tetragonal Ba2PtGa7 (P-4m2) was studied in r2SCAN, where its Ba-site Vzz equals -2.04 ×10²¹ V/m², its ηQ(Ba) equals 0.02, its size of the Ba NMR quadrupolar coupling CQ equals 11.6 MHz and its highest-frequency Ba NQR line equals 5.82 MHz.

Within r2SCAN, cubic Ba2InOsO6 (Fm-3m) is found to have a Ba-site Vzz of 0.148 ×10²¹ V/m², a ηQ(Ba) of 0.00, a size of the Ba NMR quadrupolar coupling CQ of 0.845 MHz, a highest-frequency Ba NQR line of 0.423 MHz, an In-site Vzz of -0.012 ×10²¹ V/m² and a ηQ(In) of 0.00.